{"formula": "clean 2×1 reconstruction of Si(001), using a four-dimer slab cell", "case": "neutral S atom on Si's site, 1.18 nm² surface cell", "xc": "r2SCAN+rVV10", "remark": "the dopant has lost some of that site's bonds", "d_avg of the S–host bonds with S in atomic layer 6 [Å]": 2.33}